Simulation summary

single adatom of Mo on Al(111) with one quarter of its top-layer sites taken by Ti by transition-state theory on PBEsol with r²SCAN+rVV10's prefactor (remark: not checked against measurements; the added element's arrangement is assumed; the prefactor is assumed, and may be tenfold off) -> exchange rate per path with a surface atom at 25 °C 2.9 s⁻¹, exchange rate per path with a surface atom at 100 °C 790 s⁻¹, exchange rate per path with a surface atom at 250 °C 470000 s⁻¹, exchange rate per path with a surface atom at 400 °C 1.6e+07 s⁻¹